Within vdW-DF-C09, ZnCuO2 [P4/mmm] is found to have a calculated Eg of 0.0 eV.
A nanosheet of In5GaSe3S3 [Cm] (layer count 1) was studied in HSE06+D3, where its calculated Eg equals 2.4 eV.
Within HISS, Ca2SF2 [P-3m1] is found to have a calculated Eg of 5.3 eV.
Within PBEsol, Ag2SiTeSe2 [Imm2] (remark: doubtful: the gap is so narrow that the bands may be crossed or inverted) is found to have a calculated Eg of 0.0 eV.
Within PBEsol, the Y3Se2(10-11) surface [R-3c] (5.7-Å-thick slab) is found to have a calculated Eg of 0.0 eV.
A (0001) film of TiCo3 (about 8 Å thick, with Pt for the outermost Ti) was studied in WC, where its calculated Eg equals 0.0 eV.
Ba3Mg5ZnSb6 [P31m] was studied in r2SCAN, where its calculated Eg equals 1.1 eV.
the Y3NbRu4(1 1 0) surface [P4/mmm] (4.6-Å-thick slab) was studied in HSE06, where its calculated Eg equals 0.0 eV.
Within HSE06, the MgZrCo(1 1 0) surface [Cmcm] (12.4-Å-thick slab) is found to have a calculated Eg of 0.0 eV.
LaPtSbO6 [P312] was studied in HSE06, where its calculated Eg equals 4.2 eV.
V2Fe3Pt3 [C222] was studied in optB88-vdW (remark: doubtful), where its calculated Eg equals 0.0 eV.
the CaZnO2(10-10) surface [P3121] (11.0-Å-thick slab) was studied in r2SCAN, where its calculated Eg equals 2.8 eV.
The (0001) surface of MgMn2F6 [R-3] (10.1 Å film) was studied in HSE06, where its calculated Eg equals 5.2 eV.
BaIrNiAs2 [I-4m2] was studied in rev-vdW-DF2, where its calculated Eg equals 0.0 eV.
Mn2Al5Ga [Pnnm] was studied in PBEsol+DMFT, where its calculated Eg equals 0.0 eV.
Within HSE06, Y6Al2C [Fm-3m] is found to have a calculated Eg of 0.0 eV.
AlGaTe5 [P1] was studied in rVV10 (remark: doubtful: it relaxed to a cell whose proportions differ from the given one's by over 8%), where its calculated Eg equals 0.6 eV.
Within HSE06, AuIn4Sb [R-3m] is found to have a calculated Eg of 0.0 eV.
BaCaSrFeO6 [I-4] was studied in HSE06, where its calculated Eg equals 0.0 eV.
the Zr3CAs(1 1 0) surface [Cmcm] (10.0-Å-thick slab) was studied in HISS, where its calculated Eg equals 0.0 eV.
Within B1WC, Al4SeS3Te2 [Cm] is found to have a calculated Eg of 3.5 eV.
Within r²SCAN+D3(BJ), a nanosheet of Au2SbF8 [C2/m] (2-layer-thick film) is found to have a calculated Eg of 0.0 eV.
Within HSEsol+SOC, the TaNb2C2(11-20) surface [R-3m] (9.4-Å-thick slab) is found to have a calculated Eg of 0.0 eV.
Within LDA, Pb4Se3Te [Imm2] is found to have a calculated Eg of 0.0 eV.